Simulation summary

Ga substituting for Si near the Si<sub>3</sub>N<sub>4</sub>/GaN interfaces on both polar faces, 5.6 Å into the amorphous Si3N4 from interface 1, the Ga face, (0001), of GaN against Si3N4, at a site bonded to 4 N by hybrid DFT (HSE06) (remark: one site in one model; this method missed its lab check) → isotropic N-14 hyperfine coupling of the atom with the most spin (charge state 0) 62.0 MHz